Task: estimate the DFT (LDA) result for tin at the aluminum position (Sn$_{Al}$) in zinc blende AlAs (with 25% tin) (remark: doubtful).
Answer: net spin moment of the cell 0.000 μB and largest spin moment on one atom 0.000 μB

Q: What does r²SCAN+D3(BJ)-ATM give for silicon at the nitrogen position (Si$_{N}$) (next to 3 Ga and 3 In) in trigonal GaInScN$_{3}$ in No. 164 (1/24 substitution) (remark: doubtful)?
A: The net spin moment of the cell is 0.375 μB and the largest spin moment on one atom is 0.079 μB.